Simulation summary

Within RPBE on r2SCAN+rVV10 geometries, single Rh atom on suspended single-layer 1T-PtSe2 with one V_Se in the top face (remark: the same calculation in r2SCAN+rVV10 missed its lab check) is found to have a penetration transition-state energy vs. free atom of -1.80 eV and a relative energy of the pass-through transition state (zero: adatom on pristine sheet) of 0.69 eV.

Within rev-vdW-DF2 on r2SCAN+rVV10 geometries, one Sr atom on free-standing graphene with a trivacancy (remark: the same calculation in r2SCAN+rVV10 missed its lab check; the saddle is unconfirmed) is found to have a penetration transition-state energy vs. free atom of -1.23 eV and a relative energy of the pass-through transition state (zero: adatom on pristine sheet) of -0.29 eV.

Within rev-vdW-DF2 on r2SCAN+rVV10 geometries, isolated Cu atom on defective free-standing ML 1H-WSe2 (one V_Se, upper Se sublayer) (remark: the same calculation in r2SCAN+rVV10 missed its lab check; the path crosses beside the opening) is found to have a penetration transition-state energy vs. free atom of 0.82 eV and a relative energy of the pass-through transition state (zero: adatom on pristine sheet) of 1.81 eV.

one Sb atom on free-standing monolayer 1H-TaS2 with O in place of one S of the upper face was studied in rev-vdW-DF2 (remark: the same calculation in r2SCAN+rVV10 missed its lab check), where its penetration transition-state energy vs. free atom equals 2.06 eV, its energy relative to bulk Sb at the transition state for passing through equals 4.98 eV and its relative energy of the pass-through transition state (zero: adatom on pristine sheet) equals 4.52 eV.

one Cu atom on free-standing graphene with a six-atom hole (one ring) whose 6 rim atoms each carry one F was studied in r2SCAN+rVV10 (remark: this method missed its lab check), where its penetration transition-state energy vs. free atom equals 0.21 eV, its energy relative to bulk Cu at the transition state for passing through equals 4.35 eV and its relative energy of the pass-through transition state (zero: adatom on pristine sheet) equals 0.84 eV.

Within RPBE on r2SCAN+rVV10 geometries, a single W adatom on freestanding 1H-MoS2 monolayer with a vertical O_S + O_S substitutional pair (remark: the same calculation in r2SCAN+rVV10 missed its lab check) is found to have a penetration transition-state energy vs. free atom of -0.34 eV and a relative energy of the pass-through transition state (zero: adatom on pristine sheet) of 0.96 eV.

Within r2SCAN+rVV10, one Ti atom on free-standing monolayer 1T-PtSe2 with one Pt vacancy (remark: this method missed its lab check; may not be converged; the atom pulls one of the sheet's from its place) is found to have a penetration transition-state energy vs. free atom of -5.14 eV and an energy relative to bulk Ti at the transition state for passing through of -0.27 eV.

one Ru atom on free-standing pristine graphene, at 2% biaxial tension was studied in r2SCAN+rVV10 (remark: this method missed its lab check; the saddle is unconfirmed), where its penetration transition-state energy vs. free atom equals 5.76 eV and its energy relative to bulk Ru at the transition state for passing through equals 12.43 eV.

single Nb atom on freestanding 1H-MoS2 monolayer with two adjacent S column vacancies (four S atoms missing) was studied in RPBE on r2SCAN+rVV10 geometries (remark: the same calculation in r2SCAN+rVV10 missed its lab check), where its penetration transition-state energy vs. free atom equals -3.35 eV and its relative energy of the pass-through transition state (zero: adatom on pristine sheet) equals -1.19 eV.

Within RPBE on r2SCAN+rVV10 geometries, one Mn atom on defect-free freestanding single-layer InSe (remark: the same calculation in r2SCAN+rVV10 missed its lab check; the top is a crossing of two electronic states; may not be converged) is found to have a penetration transition-state energy vs. free atom of -0.29 eV.

one Mn atom on free-standing monolayer 1T-PtSe2 with two Se vacancies, one in each face and as close as they can be was studied in RPBE on r2SCAN+rVV10 geometries (remark: the same calculation in r2SCAN+rVV10 missed its lab check), where its penetration transition-state energy vs. free atom equals -2.85 eV and its relative energy of the pass-through transition state (zero: adatom on pristine sheet) equals -1.43 eV.

one Ni atom on free-standing monolayer 1H-MoS2 with two neighbouring S vacancies in the upper face was studied in r2SCAN+rVV10 (remark: this method missed its lab check; the top is a crossing of two electronic states), where its penetration transition-state energy vs. free atom equals -1.24 eV, its energy relative to bulk Ni at the transition state for passing through equals 3.61 eV and its relative energy of the pass-through transition state (zero: adatom on pristine sheet) equals 2.04 eV.

one molybdenum atom on an unsupported 1H-WSe2 monolayer with two neighbouring selenium vacancies on the upper side was studied in HSE06+rVV10 on r2SCAN+rVV10 geometries (remark: the same calculation in r2SCAN+rVV10 missed its lab check; the top is a crossing of two electronic states), where its penetration transition-state energy vs. free atom equals -0.58 eV and its relative energy of the pass-through transition state (zero: adatom on pristine sheet) equals 0.18 eV.

single Rh atom on freestanding h-BN monolayer with a 21.8° tilt grain boundary of pentagon-heptagon (5-7) pairs containing N-N bonds was studied in rev-vdW-DF2 on r2SCAN+rVV10 geometries (remark: the same calculation in r2SCAN+rVV10 missed its lab check; the highest hop lies on one face, not in the crossing), where its penetration transition-state energy vs. free atom equals -0.39 eV and its relative energy of the pass-through transition state (zero: adatom on pristine sheet) equals 0.94 eV.

single Cu atom on freestanding 1H-MoS2 monolayer with two adjacent S column vacancies (four S atoms missing) was studied in rev-vdW-DF2 on r2SCAN+rVV10 geometries (remark: the same calculation in r2SCAN+rVV10 missed its lab check), where its penetration transition-state energy vs. free atom equals -1.35 eV and its relative energy of the pass-through transition state (zero: adatom on pristine sheet) equals 0.01 eV.

Within r2SCAN+rVV10, one Au atom on substrate-free monolayer 1H-MoTe2 with an isolated O_Te point defect in the top Te sublayer (remark: this method missed its lab check) is found to have a penetration transition-state energy vs. free atom of 0.15 eV, an energy relative to bulk Au at the transition state for passing through of 3.97 eV and a relative energy of the pass-through transition state (zero: adatom on pristine sheet) of 1.55 eV.